Computed values

DFT-HSE06 gives triclinic Zr7O8N4 (space group P1) a volume of 12.1 Å^3/atom. DFT-r2SCAN predicts that rhombohedral AuCaOF (space group R3m) has a magnetic moment of 0.00 μB/atom. DFT-r2SCAN predicts that trigonal Sn4Ba3Ge2 (space group P-3m1) has a magnetic moment of 0.00 μB/atom. DFT-HSE06 predicts that rhombohedral HgK4P2 (space group R-3m) has a calculated electronic band gap of 1.69 eV.